Calculated properties

Q: What does HSE give for the point defect C_{O} in ferroelectric orthorhombic hafnium(IV) oxide (charge +3, spin 1/2, on the O site with 4 Hf at a mean 2.18 Å, about C1 symmetry, nucleus: O with 1 C at 1.39 Å and 3 Hf at 2.15 to 2.44 Å, 1.39 Å from the atom with the most spin) (remark: the electron may be partly the host's own)?
A: The p contribution to the site's PAW-sphere spin magnetisation is 0.062 electrons.

Task: estimate the GGA-PBEsol result for the A step (close-packed, with a square microfacet) on the (111) surface of CoSi2 (fluorite structure, unreconstructed, terrace ending in a whole Si-Co-Si layer, one layer high, from the vicinal (113) surface with terraces 5.4 Å wide, third lowest-energy edge termination in PBEsol at midway chemical potentials, whose least coordinated atom is Co with 4 neighbours, with 1 fewer Si atom per period than the crystal and its terraces would have).
Answer: reduction in step energy per period due to relaxation 135 meV, broken-bond count per step-edge repeat length (terrace contribution subtracted, neighbour cut-off 2.76 Å) 2.67, periodicity L along the step direction 3.76 angstrom and step height h 3.07 angstrom